- Hf₂PtTe₆ [P3̄m1]: rVV10 wavenumber of the lowest-lying optical phonon at the Brillouin zone centre (negative if imaginary) 19.69 1/cm
- AgBGeO₄ [I4̄]: DFT (r2SCAN) (remark: doubtful: two programs disagree under PBEsol) phonon thermal conductivity perpendicular to the c-axis at 300 K 4.837 W/(m K)
- Au₅Ag [P4/mmm]: DFT (r2SCAN) V/N 17.5 Å³ per atom
- PtAl₄Si [R3̄m]: SCAN calculated electronic band gap 0.00 eV
- Al₅As₃Sb₂ [I4̄m2]: DFT-PBEsol incompressibility 64 GPa
- Mg₃Hf₂TiIr₃Al₃ [Imm2]: DFT-PBEsol G_VRH 70.90 GPa, VRH Young's modulus 184.7 GPa, highest Gamma-point phonon wavenumber of the calculated cell 385.4 1/cm, ΔE_mix vs. F4̄3m MgTiIrAl and F4̄3m MgHfIrAl 1.179 meV atom⁻¹, Hill-averaged Poisson ratio 0.302, longitudinal wave velocity of the polycrystalline aggregate 5.003 km/s
- CaAg₃Ga [I4mm]: MS1 formation energy -0.26 eV atom⁻¹
- In2Ga2S3Se [R3m], +2% biaxial strain in the (0001) plane: rVV10 wavenumber of the lowest-lying optical phonon at the Brillouin zone centre (negative if imaginary) 21.03 1/cm
- LaPtIn₃ [I4mm], +2% equibiaxial strain in (001): PET-OMAD-S (machine-learned potential) (remark: doubtful: it relaxed to a cell whose proportions differ from the given one's by over 8%; without LO-TO splitting) highest optical phonon frequency at Γ 190 1/cm
- SrCaSb4 [P-1]: r2SCAN-L N(E) within ~0.4 eV of E_F 0.289 states/eV per atom, ΔE_mix vs. P21/m SrSb₂ and P21/m CaSb₂ 8.482 meV atom⁻¹
- BaAu₂GaGe [I4̄m2], ε_biax = -2.25% in the (110) plane, all other strains zero: DFT (r2SCAN) N(E) within ~0.2 eV of E_F 0.421 states/eV per atom, strain energy 11.49 meV atom⁻¹, average in-plane stress (σ_xx + σ_yy)/2 (tensile > 0) -3.737 GPa
- Ag2CdSiTe4 [I-42m]: DFT (r2SCAN) (remark: without LO-TO splitting) highest optical phonon frequency at Γ 346 1/cm
- SnGe₃Si₆ [I4̄m2], under uniaxial strain of -3% in the [110] direction: DFT (r2SCAN) lattice parameter a 3.927 Å, cell length c 28.36 Å, volumetric mass density 3.837 g/cm³, ⟨d_NN⟩ 2.400 Å, shortest Sn–X distance (X in the first shell) 2.543 Å, maximum first-shell bond length around tin 2.543 Å
- CdAlBiTe [R3m]: PET-OMAD-S (machine-learned potential) formation energy -0.14 eV atom⁻¹
- Ca₄SeTe₃ [R3m]: DFT-PBEsol formation energy -1.43 eV atom⁻¹
- Hf₃TiIr₄ [Imm2], -1.5% equibiaxial strain in (100): DFT (r2SCAN) lattice parameter a 6.116 Å, length of lattice vector b 6.921 Å, cell length c 6.209 Å, volumetric mass density 17.09 g/cm³, ⟨d_NN⟩ 2.706 Å, shortest Hf–X distance (X in the first shell) 2.727 Å